| Compound | Space group | Method | Magnetic ions' share of the states at the poorer edge of the gap by DMFT, taken as 0 if there is no gap or a wide band sets it [%] |
|---|---|---|---|
| CaTi₂O₄ | Cmcm, #63 | PBEsol+DMFT at 600 K | 0.00 |